DFT results

- Fe2TiAl in Fm-3m: r2SCAN magnetic moment 0.29 μB/atom; vs measured: Fe2TiAl (phase not stated): saturation moment per atom = 0.0275 μB (4.2 K)
- lutetium iron germanide LuFe4Ge2 in #136: r2SCAN main component V_zz of the EFG tensor at Lu 6.20 ×10²¹ V/m², asymmetry parameter of the electric field gradient at Lu 0.75, magnitude of e²qQ/h at the Lu site 523 MHz, Lu NQR frequency ν_NQR (highest line) 105 MHz, main component V_zz of the EFG tensor at Fe -0.76 ×10²¹ V/m², asymmetry parameter of the electric field gradient at Fe 0.67
- Al8C3N4 in #166: r2SCAN average partial charge on aluminum by Bader partitioning 2.43 e, average partial charge on carbon by Bader partitioning -3.18 e, average partial charge on nitrogen by Bader partitioning -2.47 e
- intermetallic HfFeNiAl in #216: r2SCAN absolute value of the spin moment μ_S at the Fe site (SOC included) 1.57 μB, absolute value of the spin moment μ_S at the Ni site (SOC included) 0.24 μB